## adsorbed SiHCl on W(110)
rev-vdW-DF2 results
remark: some starts fell apart, so it may be short-lived
nearest surface W distance from adsorbate Si: 2.46 Å
nearest surface W distance from adsorbate H: 1.83 Å
internal Si-H bond length of the adsorbate: 1.74 Å
internal Si-Cl bond length of the adsorbate: 2.07 Å